DFT results

Compound  System  Functional  Remark  Result
chlorinated monoclinic HfO2(-111), with 2.3 terminal Cl and 6.9 bridging Cl per nm²  surface O atom (bonded to 3 Hf; 2.8 Å below the surface's top heavy atom; one of 9 alike)  HSE06 ΔSCF on r²SCAN+rVV10 geometries  its lab check passed, but had no case like this  O 1s core ionization energy (vacuum-level reference, calibrated using one measured peak) 536.72 eV; O 1s chemical shift referenced to the substrate's own O 1s line -0.33 eV
amorphous SiO2 with 4.1 OH per nm²  surface O atom (bonded to Si, and to Al of the adsorbate; 0.4 Å below the adsorbate-free surface's top heavy atom) beside reacted Al(NMe2)3 (turned into C6H20AlN3 (with H2 from the slab, on O)), coverage 0.69 per nm²  HSE06 ΔSCF on r²SCAN+rVV10 geometries  its lab check passed, but had no case like this; one small patch, and a learned potential made the glass; the surface is metastable, as it has a lower form; other products may be lower  binding energy E$_b$ of the oxygen 1s level with respect to the vacuum level of the surface without adsorbates (calibrated to one measured line) 537.25 eV; O 1s chemical shift referenced to the substrate's own O 1s line -0.92 eV
amorphous Al$_2$O$_3$ surface with OH at an areal density of 7.2 nm⁻²  surface O atom (bonded to 3 Al; accepting an H bond from O; 3.0 Å below the adsorbate-free surface's top heavy atom) beside intact adsorbed BF3, adsorbed at a surface density of 0.90 × 10¹⁴ per cm²  PBEsol ΔSCF on r²SCAN+rVV10 geometries  its lab check passed, but had no case like this; one small patch, and a learned potential made the glass; the surface is metastable, as it has a lower form; a bond of the surface opens  binding energy E$_b$ of the oxygen 1s level with respect to the vacuum level of the surface without adsorbates (calibrated to one measured line) 536.07 eV; O 1s chemical shift referenced to the substrate's own O 1s line 0.03 eV